When InGa₂P₂As [I4̄m2] ((001) in-plane biaxial strain of +3.6%) is calculated with BEEF-vdW, the E_strained − E_unstrained is 17.95 meV atom⁻¹ and the mean in-plane stress σ∥ (positive = tensile) is 3.255 GPa.

We ran CHGNet 0.3.0 (machine-learned potential) on rock-salt indium(III) phosphide ((110) in-plane biaxial strain of -1%) and found that its E_strained − E_unstrained is 1.373 meV atom⁻¹ and its mean in-plane stress σ∥ (positive = tensile) is -0.984 GPa.

We ran SevenNet-0 (machine-learned potential) on Mg₆SO₃Se₂ [P1] (under biaxial strain of +3% in the (100) plane, other dimensions fixed) and found that its E_strained − E_unstrained is 15.17 meV atom⁻¹ and its mean in-plane stress σ∥ (positive = tensile) is 4.215 GPa.

When the silver tin antimonide AgSnSb [F4̄3m] (+2.25% strain applied along the [001] axis) is calculated with HISS+SOC, the E_strained − E_unstrained is 1.976 meV atom⁻¹ and the uniaxial stress (tension positive) is 1.046 GPa.

We ran r²SCAN on Cs3RbLi2P2 [Pm] (+3% uniaxial strain along [100]) and found that its E_strained − E_unstrained is 0.698 meV atom⁻¹ and its uniaxial stress (tension positive) is 0.203 GPa.

When L-Mg₂NF ((110) in-plane biaxial strain of -1%) is calculated with GGA-PBEsol, the E_strained − E_unstrained is 1.951 meV atom⁻¹ and the mean in-plane stress σ∥ (positive = tensile) is -2.554 GPa.

When the cadmium mercury zinc sulfide CdHg₂ZnS₄ [Cm] (-1% strain applied along the [100] axis) is calculated with Stillinger-Weber (force field), the E_strained − E_unstrained is 0.580 meV atom⁻¹ and the uniaxial stress (tension positive) is -0.795 GPa.

When C (carbon) [Fd3̄m] ((110) in-plane biaxial strain of +1.2%) is calculated with MS0, the E_strained − E_unstrained is 6.135 meV atom⁻¹ and the mean in-plane stress σ∥ (positive = tensile) is 15.01 GPa.

When the scandium indium nitride ScInN₂ [Pmmn] (-2% strain applied along the [001] axis) is calculated with PET-OMAD-S (machine-learned potential), the E_strained − E_unstrained is 4.422 meV atom⁻¹ and the uniaxial stress (tension positive) is -6.040 GPa.

When HfO2 [Pca21] (-3% uniaxial strain along [010]) is calculated with GGA-PBEsol, the E_strained − E_unstrained is 10.07 meV atom⁻¹ and the uniaxial stress (tension positive) is -9.356 GPa.

When the niobium gallium fluoride NbGaF₆ [P312] ((0001) in-plane biaxial strain of -0.8%) is calculated with GGA-PBEsol, the E_strained − E_unstrained is 0.048 meV atom⁻¹ and the mean in-plane stress σ∥ (positive = tensile) is -0.057 GPa.

We ran MACE-MPA-0 (machine-learned potential) on KAg₂SbSe₄ [I4̄2m] (under biaxial strain of +1% in the (100) plane, other dimensions fixed) and found that its E_strained − E_unstrained is 0.880 meV atom⁻¹ and its mean in-plane stress σ∥ (positive = tensile) is 0.470 GPa.